When SrCu in No. 166 is calculated with r²SCAN, the cell volume per atom is 31 Å3/atom.
We ran LAK on Pb₂HfOS₃ in No. 71 (at the lattice parameters of Ba₂HfOS₃) and found that its computed band gap is 1.5 eV.
We ran r²SCAN on CrCuTe4 in P2/m and found that its minimum distance from Cu to its nearest neighbors is 2.565 angstrom and its longest Cu–neighbour distance in the first coordination sphere is 2.565 angstrom.
We ran HSE12+SOC on Cu₂MgSiSeSTe₂ in No. 8 and found that its CBM effective mass is 0.23 m₀.
We ran GGA-PBEsol on AgSn2Te3 in Immm and found that its lowest zone-centre optic mode frequency (negative when imaginary) is 38.85 1/cm.
When AlGaV₂O₈ in No. 12 is calculated with GGA-PBEsol, the longitudinal sound speed in the polycrystalline material is 6.915 km s⁻¹, the transverse acoustic velocity vT in polycrystalline form is 3.978 km s⁻¹ and the Debye temperature ΘD from the average sound velocity is 588.8 K.
When FeRh3Al2 in P4/mmm (-3% uniaxial strain along [100]) is calculated with LDA, the density of states N(E) averaged over approximately EF ± 0.2 eV is 0.519 states/eV per atom, the spin polarization ratio near the Fermi energy is -59.36 % and the max. atomic spin moment ms is 3.000 μ_B.
We ran HSE on CsRbBi₂S₄ in No. 5 and found that its ΔEf is -0.8 eV per atom.
We ran r²SCAN on Mn₃Co₅RuBi₃ in No. 44 and found that its average bond length from Co to its 8 closest atoms is 2.665 angstrom.
We ran HLE17 on SrPbTeO₆ in No. 149 (remark: doubtful) and found that its harmonic average of the effective mass of holes over crystal directions is 5.241 m₀.
When Rb₂LiTlI₄ in No. 10 is calculated with GGA-PBEsol (remark: doubtful: two programs disagree under PBEsol), the lowest zone-centre optic mode frequency (negative when imaginary) is -56.06 1/cm.
When Rh₃Pt₆ZnCd₂ in No. 12 is calculated with HSEsol, the computed band gap is 0.0 eV.
When MgCu2SiSe4 in I-42m is calculated with r²SCAN, the harmonic average of the effective mass of holes over crystal directions is 0.441 m₀.
When SrPt2In2 in I4/mmm is calculated with r2SCAN+rVV10, the cell volume per atom is 23 Å3/atom.
We ran HSE on In5AlP4As2 in P3m1 (+2.4% biaxial strain in the (0001) plane, other dimensions held) and found that its computed minimum direct band gap is 1.042 eV, its ΔE vs. the undeformed cell is 14.48 meV/atom and its avg. in-plane stress (+ = tension) is 3.575 GPa.
We ran AM05 on ScHfAuZn in No. 99 (remark: doubtful) and found that its density of states N(E) averaged over approximately EF ± 0.2 eV is 0.849 states/eV per atom and its Fermi-surface average of vF is 2.746 10⁵ m/s.